r²SCAN+rVV10 predicts that melt-quenched amorphous ZrO2-HfO2-Y2O3-TiO2 (molar ratio 69.2:17.3:8.1:5.4) (remark: a learned potential made the glass) has a mass density (ρ) of 6.037 g cm⁻³, an elastic modulus of 132 GPa, an average cation coordination number of 6.52, an average bond distance of 2.147 angstrom and a formation energy per atom of -3.70 eV atom⁻¹. r²SCAN+rVV10 predicts that melt-quenched amorphous SiO2-Al2O3-TeO2 (molar ratio 10.4:3.6:86) (remark: a learned potential made the glass) has a mass density (ρ) of 5.201 g cm⁻³, an elastic modulus of 49.3 GPa, an average cation coordination number of 4.11, an average bond distance of 1.919 angstrom and a formation energy per atom of -1.39 eV atom⁻¹. r²SCAN+rVV10 predicts that melt-quenched amorphous ZnO-Ga2O3-GeO2 (molar ratio 77.3:13.6:9.1) (remark: a learned potential made the glass) has a mass density (ρ) of 5.233 g cm⁻³, an elastic modulus of 90.7 GPa, an average cation coordination number of 4.28, an average bond distance of 1.944 angstrom and a formation energy per atom of -1.69 eV atom⁻¹. a learned potential gives amorphous Si61Mg39 oxynitride with 33% N a mass density (ρ) of 2.748 g cm⁻³, an atomic number density of 82.43 atoms/nm³ and an average cation coordination number of 4.294. r²SCAN+rVV10 gives melt-quenched amorphous Se35Ge33Te32 (remark: a learned potential made the glass) a mass density (ρ) of 4.738 g cm⁻³, an elastic modulus of 18.8 GPa, a ⟨CN⟩ of 2.68, an average bond distance of 2.509 angstrom and a formation energy per atom of -0.0786 eV atom⁻¹. r²SCAN+rVV10 gives amorphous Ge38Sb27Te35 (remark: a learned potential made the glass) a mass density (ρ) of 5.683 g cm⁻³, an elastic modulus of 33.1 GPa, a ⟨CN⟩ of 3.12, an average bond distance of 2.721 angstrom and a formation energy per atom of 0.0946 eV atom⁻¹. r²SCAN+rVV10 predicts that melt-quenched amorphous SiO2-BaO (molar ratio 68:32) (remark: a learned potential made the glass) has a mass density (ρ) of 3.660 g cm⁻³, an elastic modulus of 62.0 GPa, an average cation coordination number of 5.23, an average bond distance of 2.210 angstrom and a formation energy per atom of -3.13 eV atom⁻¹. r²SCAN+rVV10 gives melt-quenched amorphous Al2O3-HfO2-SiO2 (molar ratio 30.7:51:18.3) (remark: a learned potential made the glass) a mass density (ρ) of 5.949 g cm⁻³, an elastic modulus of 138 GPa, an average cation coordination number of 5.25, an average bond distance of 1.935 angstrom and a formation energy per atom of -3.38 eV atom⁻¹. r²SCAN+rVV10 gives melt-quenched amorphous Se92Ga8 (remark: a learned potential made the glass) a mass density (ρ) of 4.280 g cm⁻³, an elastic modulus of 14.4 GPa, a ⟨CN⟩ of 2.21, an average bond distance of 2.375 angstrom and a formation energy per atom of -0.0343 eV atom⁻¹. r²SCAN+rVV10 gives melt-quenched amorphous ZnO-SnO2-Ga2O3-HfO2 (molar ratio 49.5:27.5:9.9:13.2) (remark: a learned potential made the glass) a mass density (ρ) of 6.376 g cm⁻³, an elastic modulus of 113 GPa, an average cation coordination number of 5.00, an average bond distance of 2.016 angstrom and a formation energy per atom of -2.02 eV atom⁻¹. r²SCAN+rVV10 predicts that melt-quenched amorphous SnO2-In2O3-Ga2O3 (25.9 mol% In2O3 and 18 mol% Ga2O3, balance SnO2) (remark: a learned potential made the glass) has a mass density (ρ) of 6.391 g cm⁻³, an elastic modulus of 118 GPa, an average cation coordination number of 5.50, an average bond distance of 2.063 angstrom and a formation energy per atom of -1.82 eV atom⁻¹. r²SCAN+rVV10 predicts that melt-quenched amorphous Si0.5Zr0.5O1.33N0.44 (remark: a learned potential made the glass) has a mass density (ρ) of 4.115 g cm⁻³, an elastic modulus of 115 GPa, an average cation coordination number of 5.02, an average bond distance of 1.954 angstrom and a formation energy per atom of -2.75 eV atom⁻¹. r²SCAN+rVV10 gives melt-quenched amorphous Y2O3-Ta2O5-TiO2 (molar ratio 31.2:28.8:40) (remark: a learned potential made the glass) a mass density (ρ) of 6.211 g cm⁻³, an elastic modulus of 104 GPa, an average cation coordination number of 6.21, an average bond distance of 2.124 angstrom and a formation energy per atom of -3.43 eV atom⁻¹. r²SCAN+rVV10 predicts that melt-quenched amorphous In2O3-SnO2-ZnO (34.2 mol% ZnO and 31.6 mol% In2O3, balance SnO2) (remark: a learned potential made the glass) has a mass density (ρ) of 6.667 g cm⁻³, an elastic modulus of 119 GPa, an average cation coordination number of 5.49, an average bond distance of 2.107 angstrom and a formation energy per atom of -1.74 eV atom⁻¹. r²SCAN+rVV10 predicts that melt-quenched amorphous HfO2-Al2O3-ZrO2 (molar ratio 86.3:5.3:8.4) (remark: a learned potential made the glass) has a mass density (ρ) of 8.759 g cm⁻³, an elastic modulus of 144 GPa, an average cation coordination number of 6.27, an average bond distance of 2.085 angstrom and a formation energy per atom of -3.67 eV atom⁻¹. a learned potential predicts that melt-quenched amorphous Si0.63Mg0.37O1.4N0.16 has a mass density (ρ) of 2.584 g cm⁻³, an atomic number density of 77.56 atoms/nm³ and an average cation coordination number of 4.261. r²SCAN+rVV10 predicts that melt-quenched amorphous SiO2-Nb2O5-Ta2O5-PbO (molar ratio 48.9:23.7:20.1:7.2) (remark: a learned potential made the glass) has a mass density (ρ) of 4.599 g cm⁻³, an elastic modulus of 63.1 GPa, an average cation coordination number of 4.90, an average bond distance of 1.881 angstrom and a formation energy per atom of -2.87 eV atom⁻¹. r²SCAN+rVV10 predicts that melt-quenched amorphous HfO2-Al2O3 (molar ratio 68.4:31.6) (remark: a learned potential made the glass) has a mass density (ρ) of 7.002 g cm⁻³, an elastic modulus of 158 GPa, an average cation coordination number of 5.61, an average bond distance of 1.989 angstrom and a formation energy per atom of -3.51 eV atom⁻¹. r²SCAN+rVV10 predicts that melt-quenched amorphous SnO2-ZnO (48 mol% ZnO, balance SnO2) (remark: a learned potential made the glass) has a mass density (ρ) of 6.190 g cm⁻³, an elastic modulus of 116 GPa, an average cation coordination number of 5.16, an average bond distance of 2.040 angstrom and a formation energy per atom of -1.69 eV atom⁻¹. r²SCAN+rVV10 gives melt-quenched amorphous Te54Ge40As6 (remark: a learned potential made the glass) a mass density (ρ) of 5.486 g cm⁻³, an elastic modulus of 28.2 GPa, a ⟨CN⟩ of 2.86, an average bond distance of 2.674 angstrom and a formation energy per atom of 0.0670 eV atom⁻¹. r²SCAN+rVV10 gives amorphous As24Ge5Sb5Se66 (remark: a learned potential made the glass) a mass density (ρ) of 4.458 g cm⁻³, an elastic modulus of 14.6 GPa, a ⟨CN⟩ of 2.40, an average bond distance of 2.438 angstrom and a formation energy per atom of -0.0745 eV atom⁻¹. r²SCAN+rVV10 predicts that amorphous As40Se32Te28 (remark: a learned potential made the glass) has a mass density (ρ) of 4.908 g cm⁻³, an elastic modulus of 16.9 GPa, a ⟨CN⟩ of 2.43 and a formation energy per atom of 0.0408 eV atom⁻¹. r²SCAN+rVV10 gives amorphous In81W13Al6 oxide (remark: a learned potential made the glass) a mass density (ρ) of 6.785 g cm⁻³, an elastic modulus of 94.5 GPa, an average cation coordination number of 5.58, an average bond distance of 2.105 angstrom and a formation energy per atom of -1.94 eV atom⁻¹. r²SCAN+rVV10 predicts that melt-quenched amorphous HfO2-Nb2O5-SiO2-Al2O3 (molar ratio 53.6:14.3:27.4:4.8) (remark: a learned potential made the glass) has a mass density (ρ) of 6.006 g cm⁻³, an elastic modulus of 96.8 GPa, an average cation coordination number of 5.37, an average bond distance of 1.962 angstrom and a formation energy per atom of -3.26 eV atom⁻¹. r²SCAN+rVV10 gives amorphous Ge50Sb6Se44 (remark: a learned potential made the glass) a mass density (ρ) of 4.942 g cm⁻³, an elastic modulus of 35.1 GPa, a ⟨CN⟩ of 3.07, an average bond distance of 2.509 angstrom and a formation energy per atom of -0.0778 eV atom⁻¹. r²SCAN+rVV10 predicts that melt-quenched amorphous ZnO-SiO2-Ga2O3 (molar ratio 58.7:32.6:8.7) (remark: a learned potential made the glass) has a mass density (ρ) of 4.350 g cm⁻³, an elastic modulus of 85.6 GPa, an average cation coordination number of 4.23, an average bond distance of 1.872 angstrom and a formation energy per atom of -2.17 eV atom⁻¹. r²SCAN+rVV10 gives melt-quenched amorphous GeO2-Nb2O5-SiO2 (molar ratio 52.4:19:28.6) (remark: a learned potential made the glass) a mass density (ρ) of 3.446 g cm⁻³, an elastic modulus of 51.7 GPa, an average cation coordination number of 4.43, an average bond distance of 1.788 angstrom and a formation energy per atom of -2.37 eV atom⁻¹. r2SCAN predicts that melt-quenched amorphous W69N31 (remark: a learned potential made the glass) has a mass density (ρ) of 16.13 g cm⁻³, a ⟨CN⟩ of 9.85, an average bond distance of 2.665 angstrom and a formation energy per atom of 0.0980 eV atom⁻¹. r²SCAN+rVV10 gives melt-quenched amorphous TiO2-Al2O3 (molar ratio 67.5:32.5) (remark: a learned potential made the glass) a mass density (ρ) of 3.668 g cm⁻³, an elastic modulus of 148 GPa, an average cation coordination number of 5.26, an average bond distance of 1.893 angstrom and a formation energy per atom of -3.26 eV atom⁻¹. r²SCAN+rVV10 predicts that melt-quenched amorphous Si0.42Al0.23Mg0.23Sr0.12O0.7N0.55 (remark: a learned potential made the glass) has a mass density (ρ) of 3.172 g cm⁻³, an elastic modulus of 131 GPa, an average cation coordination number of 4.50, an average bond distance of 1.982 angstrom and a formation energy per atom of -2.22 eV atom⁻¹. r²SCAN+rVV10 predicts that melt-quenched amorphous TiO2-HfO2-La2O3 (molar ratio 68.9:21.9:9.3) (remark: a learned potential made the glass) has a mass density (ρ) of 5.566 g cm⁻³, an elastic modulus of 116 GPa, an average cation coordination number of 6.15, an average bond distance of 2.104 angstrom and a formation energy per atom of -3.50 eV atom⁻¹. r²SCAN+rVV10 predicts that melt-quenched amorphous Hf0.73Zr0.27O1.02N0.65 (remark: a learned potential made the glass) has a mass density (ρ) of 8.742 g cm⁻³, an elastic modulus of 154 GPa, an average cation coordination number of 5.99, an average bond distance of 2.135 angstrom and a formation energy per atom of -2.88 eV atom⁻¹.